Calculated properties

| Crystal | Space group | System | Method | Remark | Result |
|---|---|---|---|---|---|
| LiYbO2 (lithium ytterbium oxide) | - | (001) surface slab, ~7 Å thick, outermost Yb replaced by Y | rMS-RPBEl | 4f levels left out | ionisation energy 4.84 eV |
| trigonal Sn5Ge3Si4 | P3m1 | neutral Si vacancy defect (Vac_Si) (site 1 of 4), 36-atom supercell, elemental reference states | vdW-DF2 | doubtful: it includes the strain energy of another functional's geometry | formation enthalpy -1.25 eV |
| ThIrBi | F-43m | (110) surface, 9.6 Å film | DFT-r2SCAN | - | EA 3.39 eV |
| alpha-SrSiO3 | - | Sr-site Na (Na_Sr) (site 2 of 2), 1-in-6 replacement | r2SCAN+rVV10 | - | total spin magnetic moment of the cell 1 Bohr magnetons; largest local spin magnetic moment μ_spin 0.097 Bohr magnetons |
| rhombohedral Al2S3 (aluminum sulfide) | R-3 | Al-site Ge (Ge_Al) (site 2 of 3), 1-in-16 replacement | DFT-r2SCAN | - | total spin magnetic moment of the cell 1 Bohr magnetons; largest local spin magnetic moment μ_spin 0.230 Bohr magnetons |
| tetragonal BaIr8P4 (barium iridium phosphide) | I4/m | - | DFT-HSE06 | doubtful: it includes the strain energy of another functional's geometry | ΔHf -0.66 eV per atom |
| tetragonal TaNb4Si3 (tantalum niobium silicide) | I4/mcm | (100) slab, 10.0 Å slab | DFT-HSE06 | doubtful: it includes the strain energy of another functional's geometry | surface energy per unit area 2.81 J m-2 |
| HfMoO4 | I41/amd | - | DFT-r2SCAN | - | volume 10.4 Å³ per atom |
| rhombohedral Zr2GaC (zirconium gallium carbide) | R3m | Ga-site In (In_Ga), 1-in-7 replacement | DFT-r2SCAN | - | cell length a 3.322 Å; lattice parameter c 21.66 Å; mean dopant–neighbour distance over the 13 closest atoms 3.235 Å; relative change in mean atomic volume 1.232 % |
| cubic intermetallic CrFeCoGa | F-43m | - | HISS | - | theoretical band gap 0.00 eV |
| ZrCuGeAs | P4/nmm | (100) surface, 7.4 Å film | DFT-r2SCAN | - | workfunction 4.61 eV |
| PdSnTe4 | P2/m | neutral Sn-on-Te antisite (7-fold site), 24-atom cell | DFT-r2SCAN | - | electronic DOS in a window of about ±0.4 eV centered on the Fermi energy 0.438 states/eV per atom |